Simulation summary

Zr substituting for Ti (15-fold site) in Ti3PtO (I4/mcm) (4.17% Zr) was studied in r2SCAN, where its density of electronic states g(E) within roughly 0.4 eV on either side of the Fermi level equals 0.900 states/eV per atom.

Within HSE06, the Sn_{Ga} defect (9-fold site) in hexagonal Ca-Ag-Ga compound CaAg6Ga4 (P-6m2) (substituted fraction x = 1/12) is found to have a density of electronic states g(E) within roughly 0.4 eV on either side of the Fermi level of 0.311 states/eV per atom.